{"formula": "Y on Hf's site in a stack of monoclinic HfO2(010) between TiN(001) electrodes with 7.5 more O per nm²", "case": "3.1 Å from the electrode's outer plane at interface 1, in the monoclinic HfO2, at a site bonded to 7 O, 9.4×10¹³ per cm²", "xc": "r2SCAN", "remark": "one site in one model; includes a wider rearrangement of the stack; not checked against measurements", "formation enthalpy at the electrode's Fermi level, hcp yttrium and hcp hafnium references [eV]": 0.62}
{"formula": "Hf on Mo's site in a stack of amorphous Al2O3 between Mo(110) electrodes with 6.2 more O per nm²", "case": "in the electrode's outer plane at interface 1, at a site bonded to 6 Mo + 3 O, 8.9×10¹³ per cm²", "xc": "HSE06", "remark": "one site in one model; a hybrid's energy for a metal is a doubtful reference; not checked against measurements", "formation energy at the electrode's Fermi level (against hcp Hf and bcc Mo) [eV]": -2.85}
{"formula": "F interstitial in an a-HfO2/a-SiO2 stack sandwiched between TiN(001) electrodes, with an excess of 1.7 O atoms per nm²", "case": "2.0 Å from the electrode's outer plane at interface 2 (with the amorphous SiO2), 8.6×10¹³ per cm²", "xc": "HSE06", "remark": "one site in one model; far spins add noise; not checked against measurements", "E_f(EF,electrode) relative to molecular F2 [eV]": -4.05}
{"formula": "Al_Hf substitutional defect in the Mo(110)/m-HfO2(010)/Mo(110) heterostructure", "case": "8.2 Å from the electrode's outer plane at interface 1, in the monoclinic HfO2, at a site bonded to 7 O, 9.4×10¹³ per cm²", "xc": "LAK", "remark": "one site in one model; not checked against measurements", "defect formation energy, Fermi level at that of the electrode, fcc Al and hcp Hf references [eV]": 2.23}